Simulation summary

- DyMo₄Fe₈ [I4/mmm]: r²SCAN density 8.95 g/cm³, energy above competing phases 74 meV/atom, states at Fermi level 0.62 per eV per atom
- ZnW₂O₅ [Cmmm]: r²SCAN density 8.83 g/cm³, energy above competing phases 376 meV/atom, cohesive energy 5.58 eV/atom, states at Fermi level 0.30 per eV per atom